Calculated properties

Ta<sub>2</sub>NiS<sub>5</sub> [#63] | r2SCAN+rVV10 | energy per unit area required to peel a layer from the bulk 19.3 meV/Å^2 | per-atom exfoliation energy 62 meV atom⁻¹ | monolayer work function 5.49 eV | layer thickness between outermost atomic planes 4.04 Å | single-layer strain on separation from the parent crystal 0.0 %
AgCuCdSiS<sub>4</sub> [#82], vanadium replacing Cu, under the most favorable growth conditions for the defect | r2SCAN with HSE06 band edges | ΔE<sub>f</sub>(q = +2) with the Fermi energy at the VBM 0.15 eV | ΔE<sub>f</sub>(q = +1) with the Fermi energy at the VBM 0.80 eV | ΔE<sub>f</sub>(q = 0) with the Fermi energy at the VBM 2.89 eV | ΔE<sub>f</sub>(q = -1) with the Fermi energy at the VBM 5.38 eV | ΔE<sub>f</sub>(q = -2) with the Fermi energy at the VBM 8.05 eV
anhydrite (CaSO4) [Cmcm], N on O's site, site 8g at 0.17 0.51 0.25 | r2SCAN with HSE06 band edges (remark: further charges may be stable) | ZPL energy for electron capture by the 0 charge state 5.02 eV | E<sub>rel</sub> (e⁻ capture at q = 0) 1.52 eV | average phonon energy for electron capture in charge state 0 91 meV | lower bound on the Huang–Rhys factor S for electron capture in charge state 0 16.7 | classical barrier for nonradiative electron capture in the 0 charge state 2.00 eV | peak photon energy emitted if electron capture by the 0 charge state is radiative 3.49 eV
cubic Sc2O3 [Ia-3], Zr on Sc's site next to a vacancy of O | HSE06 (remark: at or just beyond a band edge in HSE06) | (2-/3-) CTL above the VBM 6.01 eV | (2-/3-) CTL below the CBM -0.31 eV